Computed values

orthorhombic TiSi (space group Pnma), Si_Ti-V_Ti pair
functional: r2SCAN + transition-state theory with r2SCAN vibrations
remark: this method missed its lab check on diffusion in compounds; its lowest form is 2 × Ti vacancy plus Si interstitial; a lower path may exist; uses lower magnetic states in which it wasn't relaxed
log10 of the defect's own diffusion coefficient in cm²/s at 300 °C (along b): -23.8

cubic RhAl (space group Pm-3m), V_Rh-V_Al divacancy
functional: PBEsol + transition-state theory with r2SCAN vibrations
remark: the same calculation in r2SCAN missed its lab check on diffusion in compounds
log10 of the defect's own diffusion coefficient in cm²/s at 300 °C: -18.7

Pd2Al3 (space group P-3m1), Al vacancy
functional: PBEsol + transition-state theory with r2SCAN vibrations
remark: the same calculation in r2SCAN missed its lab check on diffusion in compounds
log10 of the defect's own diffusion coefficient in cm²/s at 300 °C (in the basal plane): -9.7

Re2Al (space group I4/mmm), Al on Re's site paired with one Re vacancy
functional: r2SCAN + transition-state theory with r2SCAN vibrations
remark: this method missed its lab check on diffusion in compounds; a lower path may exist; uses lower magnetic states in which it wasn't relaxed
log10 of the defect's own diffusion coefficient in cm²/s at 300 °C (along c): -39.1

Al5Mo (space group R-3c), Mo on Al's site paired with one Al vacancy
functional: PBEsol + transition-state theory with r2SCAN vibrations
remark: the same calculation in r2SCAN missed its lab check on diffusion in compounds
log10 of the defect's own diffusion coefficient in cm²/s at 300 °C (along c): -20.8

Si vacancy on the Si-terminated (112) surface of ThSi2-type LaSi2, ideal bulk truncation, energetically most favorable termination
functional: PBEsol + transition-state theory with r2SCAN vibrations
remark: the same calculation in r2SCAN missed its lab check on pure metals' adatoms; a lower path may exist; this ideal face wouldn't be stable in equilibrium
log10 of the defect's own diffusion coefficient in cm²/s at 300 °C (along [-110]): -31.4
log10 of the surface mass-transport diffusivity δD in cm³/s at 100 °C (along [-110], stoichiometric crystal): -69.1
log10 of the surface mass-transport diffusivity δD in cm³/s at 300 °C (along [-110], stoichiometric crystal): -47.9
log10 of the surface mass-transport diffusivity δD in cm³/s at 400 °C (along [-110], stoichiometric crystal): -41.9

Si vacancy on the Si-terminated C49-ZrSi2(021) surface, bulk-terminated surface
functional: RPBE + transition-state theory with r2SCAN vibrations
remark: the same calculation in r2SCAN missed its lab check on pure metals' adatoms; another, rearranged cut of this plane is lower; this ideal face wouldn't be stable in equilibrium
log10 of the defect's own diffusion coefficient in cm²/s at 300 °C (along [100]): -9.5
log10 of the surface mass-transport diffusivity δD in cm³/s at 100 °C (along [100], stoichiometric crystal): -26.8
log10 of the surface mass-transport diffusivity δD in cm³/s at 300 °C (along [100], stoichiometric crystal): -20.9
log10 of the surface mass-transport diffusivity δD in cm³/s at 400 °C (along [100], stoichiometric crystal): -19.3

tetragonal Ta2Si (space group I4/mcm), native Si interstitial
functional: RPBE + transition-state theory with r2SCAN vibrations
remark: the same calculation in r2SCAN missed its lab check on diffusion in compounds; a lower path may exist
log10 of the defect's own diffusion coefficient in cm²/s at 300 °C (in the basal plane): -18.3

V_Ru on the Ru/Si-terminated (110) surface of CsCl-type RuSi, bulk-terminated surface
functional: RPBE + transition-state theory with r2SCAN vibrations
remark: the same calculation in r2SCAN missed its lab check on pure metals' adatoms
log10 of the defect's own diffusion coefficient in cm²/s at 300 °C (along [001]): -18.8
log10 of the surface mass-transport diffusivity δD in cm³/s at 100 °C (along [001], stoichiometric crystal): -39.1
log10 of the surface mass-transport diffusivity δD in cm³/s at 300 °C (along [001], stoichiometric crystal): -29.2
log10 of the surface mass-transport diffusivity δD in cm³/s at 400 °C (along [001], stoichiometric crystal): -26.5

rhombohedral CaSi2 (space group R-3m), Ca_Si-V_Si pair
functional: RPBE + transition-state theory with r2SCAN vibrations
remark: the same calculation in r2SCAN missed its lab check on diffusion in compounds; a lower path may exist; may not be converged with the cell's size; an unusually large prefactor, for which the harmonic approximation is untested
log10 of the defect's own diffusion coefficient in cm²/s at 300 °C (along c): -33.4

surface V_Si on Pd2Si(0001) (Fe2P prototype, Pd/Si termination), ideal bulk truncation, energetically most favorable termination
functional: r2SCAN + transition-state theory with r2SCAN vibrations
remark: this method missed its lab check on pure metals' adatoms; the vibrations may not be converged with the k-points; the crystal distorts easily, so it may depend on the cell; may be far off, as the crystal is nearly unstable
log10 of the defect's own diffusion coefficient in cm²/s at 300 °C: -10.2
log10 of the surface mass-transport diffusivity δD in cm³/s at 100 °C (stoichiometric crystal): -32.2
log10 of the surface mass-transport diffusivity δD in cm³/s at 300 °C (stoichiometric crystal): -24.0
log10 of the surface mass-transport diffusivity δD in cm³/s at 400 °C (stoichiometric crystal): -21.6

Zr(ads) on the CrB-type ZrSi(010) surface (Si termination), ideal bulk truncation, energetically most favorable termination
functional: RPBE + transition-state theory with r2SCAN vibrations
remark: the same calculation in r2SCAN missed its lab check on pure metals' adatoms; uses lower magnetic states in which it wasn't relaxed
log10 of the defect's own diffusion coefficient in cm²/s at 300 °C (along [001]): -5.4
log10 of the surface mass-transport diffusivity δD in cm³/s at 100 °C (along [001], stoichiometric crystal): -47.6
log10 of the surface mass-transport diffusivity δD in cm³/s at 300 °C (along [001], stoichiometric crystal): -34.2
log10 of the surface mass-transport diffusivity δD in cm³/s at 400 °C (along [001], stoichiometric crystal): -30.5

the Pd adatom on Si-terminated MnP-type PdSi(011), ideal cut, lowest-energy termination
functional: r2SCAN + transition-state theory with r2SCAN vibrations
remark: this method missed its lab check on pure metals' adatoms; this ideal face wouldn't be stable in equilibrium
log10 of the defect's own diffusion coefficient in cm²/s at 300 °C (across [100]): -8.1
log10 of the surface mass-transport diffusivity δD in cm³/s at 100 °C (across [100], stoichiometric crystal): -35.4
log10 of the surface mass-transport diffusivity δD in cm³/s at 300 °C (across [100], stoichiometric crystal): -26.2
log10 of the surface mass-transport diffusivity δD in cm³/s at 400 °C (across [100], stoichiometric crystal): -23.7